DFT-PBE predicts that Ga3Al2P5 (space group R3m) has a calculated energy gap of 1.6 eV.
DFT-PBEsol predicts that In3PAs2 (space group #25) has a formation energy of -0.2 eV/atom.
MACE-MPA-0 (machine-learned potential) gives the (010) facet of orthorhombic PtSi (space group #62) (7.3 Å thick film) a surface energy σ of 1.5 J/m2.
DFT (r2SCAN) predicts that a tin-for-aluminum substitution (Sn_Al) in V2AlC MAX phase (space group #194) (substitution level 1/8) has a density of states N(E) averaged over approximately E_F ± 0.4 eV of 0.563 states/eV per atom.
DFT (LDA) gives a (100)-oriented slab of GaSb (thickness of about 11 Å, with substitution of the outermost Sb by P) a work function φ of 4.8 eV.
DFT (LDA) gives the (11-20) facet of MgHgS2 (space group #160) (4.1 Å thick film) a mean nearest-neighbour (NN) spacing of 2.362 Å, a z_max − z_min of the slab's atomic positions of 2.045 Å and a shortest interatomic distance d_min of 2.348 Å.
hybrid DFT (HSE06) gives neutral selenium on the phosphorus site (SeP) in a sheet of MnP2GeSe6 (30-atom host supercell) (remark: doubtful) an IP of 5.7 eV.
DFT-PBE gives Ti3Co2NiSiGe2 (space group #6) a ρ of 6.691 g/cm3, a mean nearest-neighbour (NN) spacing of 2.423 Å, an a-axis lattice constant of 6.123 Å, a unit-cell parameter b of 3.749 Å, a lattice constant c of 6.128 Å and a lattice angle β of the conventional cell of 119.5 deg.
DFT (r2SCAN) predicts that In2Ga2AlAs3P2 (space group #8) (remark: doubtful: it includes the strain energy of another functional's geometry) has an energy relative to the composition-weighted average of In2Ga2AlP5 and In2Ga2AlAs5 in their Cm forms of 7.331 meV/atom.
SevenNet-0 (machine-learned potential) gives a gold-for-magnesium substitution (AuMg) in spinel MgRh2O4 (substitution level 1/8) a substitutional energy of 5.7 eV.
DFT-PBE predicts that the (100) facet of alpha-CdSO4 (6.6 Å thick film) has a surface energy σ of 0.3 J/m2.
DFT-PBE gives a neutral Te-on-Au antisite in AuGaGeTe4 (space group I-4) (35-atom cell) a calculated energy of the lowest unoccupied state relative to the highest occupied state of 0.000 eV.
PBE+D3(BJ) gives a 2D sheet of Sn2ZnO3 (space group #11) (thickness 1 layer) an energy of cleavage of 0.3 J/m2.
PET-MAD-S 1.6 (machine-learned potential) gives CdMgMoWO8 (space group #3) a Γ-point frequency of the computational cell's topmost phonon branch of 871.7 cm-1 and an energy relative to the composition-weighted average of CdMgW2O8 and CdMgMo2O8 in their P2 forms of 2.608 meV/atom.
DFT (LDA) predicts that the (11-20) facet of KYF4 (space group #166) (5.9 Å thick film) has a surface energy σ of 0.7 J/m2.
PBE+D3(BJ) predicts that a 2D sheet of Hf2ZrS4Se2 (space group #12) (thickness 1 layer) has a mean nearest-neighbour (NN) spacing of 2.573 Å, a thickness d from the bottommost to the topmost atom of 3.236 Å, an a-axis lattice constant of 3.667 Å and a unit-cell parameter b of 19.02 Å.
DFT (r2SCAN) gives the (001) surface of ZrTi2N3 (space group Immm) (18.4 Å film) a surface energy σ of 3.0 J/m2.
r2SCAN+D3(BJ) gives a 2D sheet of Hf3SSe5 (space group #146) (thickness 1 layer) an IP of 6.0 eV.
DFT (r2SCAN) gives NbTiS4 (space group Pmn21) a density of states N(E) averaged over approximately E_F ± 0.4 eV of 0.434 states/eV per atom.
PBEsol+D3(BJ) gives the (100) facet of Ga3PAs2 (space group #31) (7.9 Å thick film) an IP of 5.0 eV.
DFT (r2SCAN) gives a bismuth-for-germanium substitution (BiGe) (site 10 of 11) in SnGe11 (space group #156) (substitution level 1/44) (remark: doubtful: it includes the strain energy of another functional's geometry) a substitutional energy of 1.0 eV.
hybrid DFT (HSE06) predicts that the (11-20) facet of SrLi4CTe (space group #160) (10.6 Å thick film) (remark: doubtful: the cells may differ in a second way, such as a distortion that only some of them made, so their differences needn't come from the stated change) has an electron affinity χ of 2.4 eV.
HSE06@PBE predicts that a 2D sheet of Sb4Se3Te3 (space group #8) (layer count 2) has a calculated E_g (direct) of 0.638 eV.
HSE06@PBE gives the (110) facet of zincblende CdS (12.4 Å thick film) a calculated E_g (direct) of 2.347 eV. Measurements on bulk CdS (sphalerite, F-43m) find a band gap of 2.4 eV.
DFT-PBEsol predicts that In2PBr (space group #31) has an a-axis lattice constant of 4.137 Å, a unit-cell parameter b of 4.565 Å, a lattice constant c of 11.28 Å, a ρ of 5.309 g/cm3, a mean nearest-neighbour (NN) spacing of 2.628 Å and a shortest interatomic distance d_min of 2.510 Å.
WC gives the (101) facet of BaNi2P2 (space group #139) (11.3 Å thick film) a work function φ of 3.9 eV.
hybrid DFT (HSE06) predicts that a silicon-for-gallium substitution (SiGa) (site 2 of 3) in Ga3AlP4 (space group #156) (8.33% Si doping) has a calculated widest band gap in the vicinity of the Fermi level of 1.650 eV and a calculated energy of the lowest unoccupied state relative to the highest occupied state of 0.000 eV.
RPBE predicts that MoW3 (space group Fm-3m) has a density of states N(E) averaged over approximately E_F ± 0.4 eV of 0.509 states/eV per atom.
vdW-DF2 predicts that neutral selenium on the sulfur site (SeS) in Cd2SSe (space group #166) (28-atom host supercell) has a density of states N(E) averaged over approximately E_F ± 0.4 eV of 0.126 states/eV per atom.
DFT-PBE gives the (11-20) facet of ZrSiC2 (space group #186) (4.9 Å thick film) (remark: doubtful: it includes the strain energy of another functional's geometry) a surface energy σ of 1.5 J/m2.
MACE-MPA-0 (machine-learned potential) gives PdPtSe2S2 (space group #2) (remark: doubtful: it relaxed to a cell whose proportions differ from the given one's by over 8%) a polycrystalline transverse sound velocity of 1.648 km/s and a Debye temperature from elastic constants of 186.9 K.
DFT-PBEsol predicts that Pt4GeSi3 (space group Pmc21) has a density of states N(E) averaged over approximately E_F ± 0.4 eV of 0.263 states/eV per atom.